2H-tungsten diselenide (P6_3/mmc, no. 194), La incorporated on the W sublattice (La_{W})
functional: r2SCAN+rVV10
distance from the La atom to its nearest neighbour, Se (charge 0): 2.79 Å
displacement of the La atom from the lattice site (charge 0): 0.02 Å

MgZn7Se8 (F-43m), La on Mg's site, an ordered alloy
functional: DD-RSH-CAM
distance from the La atom to its nearest neighbour, Se (charge +1): 2.78 Å
displacement of the La atom from the lattice site (charge +1): 0.77 Å

cristobalite-like germanium diselenide (I-42d, no. 122), La incorporated on the Ge sublattice (La_{Ge})
functional: DD-RSH-CAM
distance from the La atom to its nearest neighbour, Se (charge +1): 2.84 Å
displacement of the La atom from the lattice site (charge +1): 2.19 Å
distance from the La atom to its nearest neighbour, Se (charge 0): 2.82 Å
displacement of the La atom from the lattice site (charge 0): 1.69 Å
distance from the La atom to its nearest neighbour, Se (charge -1): 2.83 Å
displacement of the La atom from the lattice site (charge -1): 1.14 Å